Calculated properties

4H-silicon carbide [P6_3mc], native carbon interstitial neighboring interstitial fluorine, 4H polytype, charge -2, spin 1/2, about Cs symmetry, nucleus: Si with 4 C at 1.80 to 1.93 Å and 1 F at 1.91 Å, 1.8 Å from the atom with the most spin, mean of 2 alike; HSE06 (remark: the isotropic part lacks core polarization); ²⁹Si isotropic hf coupling (Axx + Ayy + Azz)/3: -29.2 MHz; b(²⁹Si) (A∥ = a + 2b): -3.75 MHz
Ba2Pd [Pnma], at the r2SCAN equilibrium geometry, lattice constants ordered b < a < c; LAK; average Fermi velocity: 3.28 ×10⁵ m/s
gaseous C2F3I⁻, doublet, anion of: trifluoroiodoethylene; ωB97X-D3(BJ); Hirshfeld q_min(F): -0.12 e; most positive fluorine Hirshfeld atomic charge: -0.10 e; Hirshfeld q_min(C): -0.16 e; most positive carbon Hirshfeld atomic charge: 0.01 e; q_Hirshfeld(I): -0.51 e; minimum Hirshfeld spin population on any F atom: -0.01
wurtzite GaN [P63mc], Ir on Ga's site, net spin 1 μB at charge +1 and 2 μB at charge 0; HISS (remark: the carrier changes its orbital on the way; such barriers missed their lab check, and real ones can be far lower); Marcus barrier height for electron trapping at the defect with charge +1: 0.58 eV; Eb (Marcus), hole capture, q = 0: 0.78 eV
amorphous In-Ga-Zn oxide (In:Ga:Zn = 5:1:3), In atom (bonded to 6 O at 2.12 to 2.48 Å), defect-free, quenched sample 2; LAK on r2SCAN geometries (remark: such values missed their lab check, which had only other elements; a learned potential made the glass); C_Q(¹¹⁵In): -157 MHz
amorphous In-Ga-Zn oxide (In:Ga:Zn = 2:2:1), 10 O atoms (those within 4 Å of the defect) at interstitial H (charge -1; as H on metal; nearest metals Ga at 1.8 Å, In at 2.0 Å, In at 2.7 Å, In at 3.0 Å and Ga at 3.0 Å); r2SCAN (remark: not checked against measurements; a learned potential made the glass; usually not the lowest form at this charge; without the cell's charged background, about 0.2 eV higher per unit of positive charge); mean O 1s ΔBE (initial state, same atoms, defective minus defect-free): -0.16 eV
amorphous SiO2 surface with an OH density of 4.1 nm⁻², RuO4 adsorbed on a full inhibitor layer of butyl(dimethylamino)dimethylsilane (bound by SiMe2(nBu)(NMe2) + H* → SiC6H15* + C2H7N; 2.1 per nm²), less one molecule per cell,, in-plane cell area 1.45 nm², pressure of the gas 10 Pa; transition-state theory on optB88-vdW//r2SCAN+rVV10 (remark: not checked against measurements; one patch of a glass that a learned potential made; the slab has a lower form; with estimated vibrations); log10 θ_mol,eq (fractional, non-reactive) at 250 °C: -6.6
polar o-ZrO2 co-doped on the cation sublattice with Sc (9.38%) and V (9.38%), fully relaxed Zr26Sc3V3O64 supercell, one special quasi-random structure; r2SCAN+rVV10 (remark: linear only in small fields); mean static relative permittivity at constant strain: 33.3; static dielectric constant for E ∥ a (long axis), clamped cell: 29.8; clamped static relative permittivity along b: 33.0; polar-axis (c) static dielectric constant, strain-clamped: 37.0
amorphous mixed oxide of indium, gallium and zinc in the atomic proportions 1:3:2, Ga atom (bonded to 4 O; 3.43 Å from the defect) at an O vacancy holding one H (charge +1; as H on metal; the missing O was bonded to 1 In, 1 Ga and 2 Zn; nearest metals Ga at 1.7 Å, Zn at 2.1 Å, Zn at 2.3 Å, In at 2.8 Å and Ga at 3.5 Å); r2SCAN (remark: such values missed their lab check; a learned potential made the glass); NQCC C_Q for Ga-71: 18.2 MHz; asymmetry parameter of the nuclear quadrupole interaction: 0.36
the fcc Ir(111) / Os2Al3-type Ru2Al3(110) junction, listed from the bottom up, matched at 15:3 surface cells, strained by up to 2.1%, each crystal's close-packed rows turned from the last one's by 25°; r2SCAN + Landauer transport (remark: this method missed its lab check on sharp joins of pure metals; an idealized interface); specific resistance (resistance × area): 2.10 fΩ m²; average electron reflection coefficient, incident from the bottom Ir: 84.3 %; average reflection probability of electrons arriving from the overlying Ru2Al3: 41.5 %; Landauer–Büttiker conductance per unit area: 0.2998 ×10¹⁵ S/m²
sapphire (alumina), interstitial copper, charge +2, spin 1/2, about Ci symmetry, nucleus: Cu with 6 O at 1.93 to 2.06 Å and 2 Al at 2.25 Å, part of the defect and with the most spin; DD-PBE0 on HSE06 geometries (remark: transition-metal guests' couplings missed their lab check; much of the isotropic part may be the PAW potential's error; the orbital term is left out, and may be large); ⁶³Cu isotropic hyperfine constant: -298 MHz
hydroxylated monoclinic ZrO2(-111), with 2.3 terminal OH, 2.3 bridging OH and 2.3 H2O per nm², reaction O-H* + HfCl4 → O-HfCl3* + HCl (first ligand exchange), 1.33 nm² cell; transition-state theory on r2SCAN+rVV10 (remark: this method missed its lab check on barriers; a higher saddle may lie on the way; a lower path may exist; other bonds change too); base-10 logarithm of the forward reaction rate constant (s⁻¹) from the adsorbed complex at 100 °C: -6.9; base-10 logarithm of the forward reaction rate constant (s⁻¹) from the adsorbed complex at 200 °C: -2.7; base-10 logarithm of the forward reaction rate constant (s⁻¹) from the adsorbed complex at 300 °C: 0.0; base-10 logarithm of the forward reaction rate constant (s⁻¹) from the adsorbed complex at 400 °C: 2.0